DFT results

## Ru2VGa (I4/mmm)
r2SCAN meta-GGA results
N(EF) divided by the mean N(E) on the emptier side: 0.090
electronic density of states (DOS) averaged over the emptier side: 0.59 per eV per atom

## CoRuSb4 (C2/m)
r2SCAN meta-GGA results
N(EF) divided by the mean N(E) on the emptier side: 0.17
electronic density of states (DOS) averaged over the emptier side: 0.40 per eV per atom